Calculated properties

## rubidium scandium sulfide RbScS₂ [No. 166], (112̄0)-oriented surface, slab thickness = 9.5 Å
r2SCAN meta-GGA results
electron affinity: 2.41 eV

## scandium silver tin sulfide Sc₂Ag₂SnS₆ [No. 12], (010)-oriented surface, slab thickness = 11.2 Å
r2SCAN+rVV10 results
electron affinity: 4.33 eV

## (110) Mg1 Pb4 S4 Se1 surface [No. 12], slab thickness = 11.6 Å
r2SCAN meta-GGA results
electron affinity: 3.23 eV

## lanthanum thallium iodide LaTlI [No. 164], atomically thin sheet, 1-layer-thick film
HSE06+D3 results
electron affinity: 3.52 eV

## (110) La1 O1 S1 surface [No. 64], slab thickness = 10.7 Å
r2SCAN meta-GGA results
electron affinity: 1.60 eV

## H2 O6 P2 Zr1 [No. 147], atomically thin sheet, 2 ML
HISS results
electron affinity: 1.16 eV

## (010) Cd1 Hg4 S1 Te4 surface [No. 44], slab thickness = 11.3 Å
TASK results
electron affinity: 3.83 eV

## (100) Ga1 In1 P1 Sb1 surface [No. 25], slab thickness = 14.7 Å
HSE06 hybrid DFT results
electron affinity: 4.00 eV

## (110) chalcopyrite In₀.₅Ga₀.₅Sb surface, slab thickness = 8.9 Å
WC results
electron affinity: 3.78 eV

## LaY2ScO6 [Cm], (010) surface, 7.4 Å film
r2SCAN meta-GGA results
electron affinity: 1.11 eV

## (010) Cu2 Hg1 Se1 Si1 Te3 surface [No. 8], slab thickness = 12.8 Å
DFT-LDA results
remark: doubtful: the cells may differ in a second way, such as a distortion that only some of them made, so their differences needn't come from the stated change
electron affinity: 4.86 eV

## (100) Ge1 S2 surface [No. 43], slab thickness = 11.9 Å
WC results
remark: doubtful: the cells may differ in a second way, such as a distortion that only some of them made, so their differences needn't come from the stated change
electron affinity: 4.19 eV